crystal & space group & functional & lowest optical phonon frequency at Γ (imaginary shown as negative) [cm^-1] \\
\hline
VGaO$_3$ (vanadium gallium oxide) & R3c & MACE-MPA-0 (machine-learned potential) & 138.3 \\